DFT results

Calculations on solid Mn2(C7H12N3)2(C5H5)2 (C7H12N3 has SMILES C1CN=C2[N-]CCCN2C1) (molecular crystal, space group P-1, 1 formula unit per primitive cell) with rev-vdW-DF2 (remark: the crystal's bond lengths may be wrong, to judge by measurements) yield a mean Mn-N bond length of 2.156 Å, a mean Mn-C bond length of 2.491 Å, a mean bridged Mn-Mn distance of 2.780 Å, a shortest intermolecular C-H contact of 2.61 Å, a shortest intermolecular H-H contact of 2.29 Å and a shortest intermolecular C-C contact of 3.53 Å.